Computed values

a-InGaO (In:Ga = 1:5), H atom (of a hydroxyl; nearest O at 0.981 and 1.75 Å; its O has Ga at 2.00 Å (which has 5 O), In at 2.17 Å (6 O), In at 2.43 Å (5 O)) at an O vacancy holding two H (charge +2; as one H on metal and a hydroxyl; the missing O was bonded to 3 Ga; nearest metals Ga at 1.9 Å, Ga at 2.2 Å, Ga at 2.3 Å, In at 3.5 Å and Ga at 3.7 Å) / r2SCAN (remark: such values missed their lab check, which had only other elements; a learned potential made the glass) / quadrupole coupling C_Q of ²H 0.237 MHz / field-gradient asymmetry η 0.13
free-standing (100) slab of polar orthorhombic (Pca21) ZrO₂ with 6 cation layers, polar axis c, 1×2 cell, bare, doped with 2 Sm for Zr and 1 O vacancy per 51 Å² cell, dopants in the middle layers / r²SCAN+rVV10 (remark: not checked against measurements; the doped film is only metastable) / mean change on doping in the bond vectors of cation layer 1 (counted from the surface, mean of both faces) 0.18 Å / mean change on doping in the bond vectors of cation layer 2 (counted from the surface, mean of both faces) 0.23 Å / mean change on doping in the bond vectors of cation layer 3 (counted from the surface, mean of both faces) 0.27 Å
a-GaZnO (Ga:Zn = 1:2), O atom (bonded to 4 Zn; 3.13 Å from the defect) at interstitial H (charge -1; as a hydroxyl; nearest metals Zn at 2.3 Å, Zn at 2.4 Å, Zn at 2.4 Å, Zn at 2.7 Å and Ga at 2.9 Å) / r2SCAN (remark: such values missed their lab check; a learned potential made the glass; it may ionize in a larger cell; metals trap two of the electrons, and in HSE06 such forms are almost never as stable as charge +1; includes a lasting rearrangement of the glass) / quadrupole coupling C_Q of ¹⁷O 2.13 MHz / field-gradient asymmetry η 0.83
O/Ru(0001) at θ = 1/4 ML, hcp hollow sites, (2×2), band of the rock of CH3 bonded to C (mixed with the twist of CH2 bonded to C and Zn; the highest in wavenumber of 4 such; one mode per cell) at the reacting site after the step ZnEt2 → ZnEt* + Et*, 1.0 nm² cell / PBEsol (remark: such values missed their lab check in r2SCAN+rVV10; the product may have lower forms) / harmonic wavenumber 1190 cm-1